| Compound | Symmetry | System | Method | Remark | Equilibrium activation energy Q for diffusion via C vacancies in the Ti-rich limit, measured from its lowest-energy site [eV] | C-rich equilibrium activation enthalpy of diffusion via V_C, with its most stable site as the zero of energy [eV] |
|---|---|---|---|---|---|---|
| cubic titanium monocarbide (TiC) | Fm$\bar{3}$m, no. 225 | Sb dissolved, element-rich limits at μ$_i$ = μ$_i$(pure element) or where a vacancy formation energy reaches zero, other compounds neglected | PBEsol on r²SCAN geometries | the same calculation in r2SCAN missed its lab check | 2.73 | 4.60 |